Computed values

Formula  Symmetry  Functional  Remark  Energy of mixing from TaFeNiAl and TaFeNiGa in the F-43m structure [meV/atom]
Ta₃Fe₃Ni₃Al₂Ga  Imm2, #44  optB86b-vdW  doubtful: it includes the strain energy of another functional's geometry  -0.429